Simulation summary

pristine Mo(110) slab, band of the antisymmetric deformation of CH3 bonded to N (2 modes per cell) at the reacting site after the step NMe2* → NMe* + CH3* (earlier: NMe2 is adsorbed alone), 1.1 nm² surface cell
functional: r2SCAN+rVV10
remark: such values missed their lab check in r2SCAN+rVV10; the product may have lower forms
harmonic wavenumber of the band's lowest mode: 1458 cm-1
harmonic wavenumber of the band's highest mode: 1464 cm-1